{"compound": "Al4PAs2Sb(100) slab", "space_group": "I-42m", "system": "11.5 Å film", "method": "DFT-HSE06", "average nearest-neighbour interatomic distance [Å]": 2.439, "vertical distance between the film's topmost and bottommost nuclei [Å]": 9.508, "minimum nearest-neighbour distance [Å]": 2.379}
{"compound": "intermetallic Ir2Rh(001) slab", "space_group": "I41/amd", "system": "5.7 Å film", "method": "optB86b-vdW", "WF [eV]": 5.4}